Crystal  Space group  Case  Theory  Remark  Binding energy of interstitial phosphorus to the vacancy excluding ZPE (positive for attraction) [eV]  P–vacancy binding energy (relative to interstitial P, positive for attraction, with r2SCAN ZPE correction) [eV]
tetragonal Ru2Al3  I4/mmm  one P atom captured by the Al monovacancy, energetically preferred site on the aluminum sublattice, phosphorus adjacent to 5 Ru and 5 Al  r2SCAN+rVV10 on rescaled r2SCAN geometries  not checked against measurements  6.14  6.16